Hg_{Ga} in cubic gallium monophosphide (charge 0, spin 1/2, about Cs symmetry, nucleus: Hg with 4 P at 2.47 to 2.54 Å, part of the defect, 2.54 Å from the atom with the most spin) was studied in HSE06 (remark: probably depends on the cell's size; sensitive to the k-mesh; the isotropic part lacks core polarization), where its Fermi contact hyperfine coupling of ¹⁹⁹Hg equals -424 MHz and its anisotropic ¹⁹⁹Hg hyperfine constant b (A∥ = a + 2b) equals 65.8 MHz.